LAK gives Li4SiCO6 (C2) (remark: doubtful: it includes the strain energy of another functional's geometry) a ΔHf of -2.2 eV atom⁻¹. r2SCAN+SOC predicts that AgCu5Al6 (Pmmm) (remark: doubtful: it includes the strain energy of another functional's geometry) has a ΔHf of -0.1 eV atom⁻¹. MACE-MPA-0 (machine-learned potential) gives Li4BaSe2I2 (P4/mmm) a ΔHf of -1.4 eV atom⁻¹. SCAN predicts that HfNbWC₃ (P3m1, #156) (remark: doubtful: it includes the strain energy of another functional's geometry) has a ΔHf of -0.5 eV atom⁻¹. DFT-PBEsol gives TiCuAl (I4mm, #107) a ΔHf of -0.3 eV atom⁻¹. DFT-PBEsol predicts that ordered Ga₀.₇₅Al₀.₂₅P₀.₅Sb₀.₅ (Pmm2, #25) has a ΔHf of -0.2 eV atom⁻¹. DFT (r2SCAN) gives NaCdP (P6₃mc, #186) a ΔHf of -0.4 eV atom⁻¹. MACE-MPA-0 (machine-learned potential) predicts that LuIn₂Bi₂As (P6̄m2, #187) (remark: doubtful: it includes the strain energy of another functional's geometry) has a ΔHf of -0.2 eV atom⁻¹. PBE+rVV10L gives Bi₂SbS₃ (P3m1, #156) a ΔHf of -0.3 eV atom⁻¹. PBEsol+D3(BJ) gives ZnSnO2 (P4mm) (remark: doubtful: it includes the strain energy of another functional's geometry) a ΔHf of -1.1 eV atom⁻¹. DFT-PBEsol predicts that ordered TlBr₀.₅I₀.₅ (P4/mmm, #123) has a ΔHf of -0.8 eV atom⁻¹. SevenNet-l3i5 (machine-learned potential) gives VCd₂Ge (P4/mmm, #123) a ΔHf of 0.2 eV atom⁻¹. rev-vdW-DF2 gives ordered Ta₁.₅Nb₁.₅Br₈ (Cm, #8) a ΔHf of -1.2 eV atom⁻¹. DFT-PBEsol gives ordered Hf₀.₅Zr₀.₅O₂ (Pc, #7) a ΔHf of -3.6 eV atom⁻¹. DFT-PBE predicts that SnGeO4 (F-43m) has a ΔHf of -1.4 eV atom⁻¹. DFT-PBEsol gives ordered AlAs₀.₂₅Sb₀.₇₅ (Amm2, #38) a ΔHf of -0.2 eV atom⁻¹. DFT (LDA) gives h-BN (P6₃/mmc, #194) (remark: doubtful: it includes the strain energy of another functional's geometry) a ΔHf of -1.5 eV atom⁻¹. Experimentally, it has a formation enthalpy of -254.4 kJ/mol (hexagonal, 298 K). DFT (r2SCAN) predicts that Si₄C₃Ge (Amm2, #38) has a ΔHf of 0.2 eV atom⁻¹. rVV10 gives PbSnBr₄ (P4/nmm, #129) a ΔHf of -1.0 eV atom⁻¹. AM05 predicts that H₂NbSbO₆ (R3̄, #148) (remark: doubtful: it includes the strain energy of another functional's geometry) has a ΔHf of -1.4 eV atom⁻¹. PBE+D3(BJ) predicts that RePtS4 (P2/m) has a ΔHf of -0.3 eV atom⁻¹. MS2 predicts that Be₁₂Hf (I4/mmm, #139) (remark: doubtful: it includes the strain energy of another functional's geometry) has a ΔHf of -0.1 eV atom⁻¹. DFT (LDA) gives CuAlAsCl (R3m, #160) a ΔHf of -0.4 eV atom⁻¹. DFT-PBEsol predicts that Zr2GeSiSe8 (Pmmm) has a ΔHf of -0.6 eV atom⁻¹. PET-OMAD-S (machine-learned potential) gives V₂N (R3̄m, #166) a ΔHf of -1.0 eV atom⁻¹. Measurements on V2N (P-31m) find a formation enthalpy of -264.5 kJ/mol, or -0.9138 eV/atom (298 K). DFT-PBE predicts that ordered Ba₀.₅Sr₀.₅HfO₃ (Fm3̄m, #225) has a ΔHf of -3.4 eV atom⁻¹. DFT (r2SCAN) gives TiTaWSi₆ (P2, #3) a ΔHf of -0.4 eV atom⁻¹. DFT-PBE predicts that ordered Sc₀.₅Ga₀.₅N (P3m1, #156) has a ΔHf of -1.0 eV atom⁻¹. DFT-PBEsol predicts that B3 MgSe has a ΔHf of -1.2 eV atom⁻¹. Experimentally, MgSe (phase not stated) has a formation enthalpy of -272.9 kJ/mol, or -1.414 eV/atom. DFT (r2SCAN) predicts that TaSi₂ (Fm3̄m, #225) (remark: doubtful: it includes the strain energy of another functional's geometry) has a ΔHf of 0.5 eV atom⁻¹. As measured, TaSi2 (hexagonal, P6222) has a formation enthalpy of -119.3 kJ/mol. DFT-PBE gives Cd3S2Se (P3m1) a ΔHf of -0.6 eV atom⁻¹. DFT-PBE gives K₂Mg₂SbBi (P4mm, #99) a ΔHf of -0.5 eV atom⁻¹.